Cl-covered Si(110), reaction SiH3(g) + Cl* → SiH3Cl(g) (abstraction by a radical) at a surface Si atom, 1.25 nm² cell
functional: HSE06-D3(BJ)//r2SCAN+rVV10
remark: r2SCAN+rVV10 missed its lab check on barriers; a barrierless path may exist; includes the strain of a crowded layer
activation energy with respect to the adsorbed reactant: 0.12 eV
TS energy vs. separated reactants: -0.08 eV
reverse reaction barrier relative to the adsorbed product state: 1.31 eV
ΔE‡_overall, largest rise from any state to a subsequent one, desorption step included: 0.36 eV

OH-terminated amorphous SiO₂ (4.1 OH nm⁻²), reaction FC6H4NH2 → C6H5FN* + H* (by N-H scission, opening one of the surface's Si-O bonds), 1.45 nm² cell
functional: r2SCAN+rVV10
remark: this method missed its lab check on barriers; one patch of a glass that a learned potential made; the slab has a lower form
energy barrier with respect to the adsorbed state: 1.82 eV
apparent activation energy relative to the separated reactants: 0.68 eV